Computed values

HSE06 on r²SCAN geometries predicts that an O atom (bonded to 1 In and 3 Zn; to 1 In, 1 Ga and 2 Zn without the defect; 2.66 Å from the defect) at interstitial H (charge -1; as H on metal; nearest metals Ga at 1.6 Å, Zn at 2.5 Å, Zn at 2.8 Å, Ga at 3.1 Å and Ga at 3.2 Å) in amorphous InGaZnO4 quenched at 270 K/ps (remark: such values missed their lab check; a learned potential made the glass; usually not the lowest form at this charge) has a NQCC C_Q for ¹⁷O of 1.83 MHz.